First-principles data

[r2SCAN] Al2MnSe2S2 (space group No. 5): elastic shear modulus = 22.9 GPa, elastic modulus = 58.1 GPa, Poisson coefficient = 0.27, density = 3.35 g cm⁻³, inverse volume compressibility = 42.2 GPa, A^U = 1.1
[r²SCAN+U] NiMn5O10B2 (space group No. 26): effective hole mass parallel to b = 2.2 m0, hole effective mass along the a axis = 8.9 m0, m*_h,∥c = 33 m0
[HSE06] Cs8O3Cl2 (space group No. 12): calculated smallest valence-to-conduction band separation at the same k-point = 2.29 eV, calculated energy gap including spin-orbit interaction = 2.24 eV
[r2SCAN] Pt2BaGeSb (space group No. 11): mean Bader atomic volume of barium = 24.4 Å^3, mean Bader atomic volume of platinum = 24.3 Å^3, mean Bader atomic volume of germanium = 17.3 Å^3, mean Bader atomic volume of antimony = 22.9 Å^3
[r2SCAN] LaN2 (space group No. 15): elastic modulus c46 = 23.5 GPa
[r2SCAN] PdLaSi (space group No. 14): partial DOS of La 5d states at E_F per eV and La atom = 0.44, partial DOS of La 4f states at E_F per eV and La atom = 0.059, partial DOS of Pd 4d states at E_F per eV and Pd atom = 0.20, partial DOS of Si 3p states at E_F per eV and Si atom = 0.38
[r2SCAN] GaCoV6 (space group No. 200): Drude plasma frequency = 3.07 eV, r.m.s. Fermi speed = 1.94 ×10⁵ m/s, ρ_0 × λ = 11.4 ×10⁻¹⁶ Ω m²
[r2SCAN] ZnBaGe (space group No. 194): calculated energy band gap = 0.00 eV
[r²SCAN+rVV10] Sr8P5Te (space group No. 82): unscreened free-electron (Drude) plasma energy = 1.46 eV, lowest plasmon energy = 0.99 eV, transparency bandwidth above the plasmon resonance = 0.00 eV, solar absorptance of an opaque sample = 76 %, VLT (10 nm film) = 81 %, energy width ΔE of the hyperbolic window = 0.00 eV
[r2SCAN] CaMgAu2Al (space group I-4m2): electric field gradient (EFG) V_zz at calcium nuclei = 1.93 ×10²¹ V/m², (V_xx − V_yy)/V_zz at the Ca site = 0.00, absolute value of the nuclear quadrupole coupling constant of calcium = 1.90 MHz, Ca NQR frequency ν_NQR (highest line) = 0.407 MHz, electric field gradient (EFG) V_zz at magnesium nuclei = 0.26 ×10²¹ V/m², (V_xx − V_yy)/V_zz at the Mg site = 0.00
[r²SCAN+rVV10] ordered Ba0.2Ca0.8Se (space group No. 12): average Bader charge of Ba = 1.40 e, average Bader charge of Ca = 1.51 e, average Bader charge of Se = -1.49 e
[r²SCAN+U shifted to the HSE06 gap] cobalt(III) phosphate (CoPO4) (space group No. 14): static index of refraction (electronic only) = 1.81, optical permittivity ε_opt = 3.27, refractive index at a wavelength of 589 nm = 1.90, long-wavelength refractive-index anisotropy = 0.110, birefringence Δn at 589 nm = 0.136, Abbe number (ν_d) = 9.3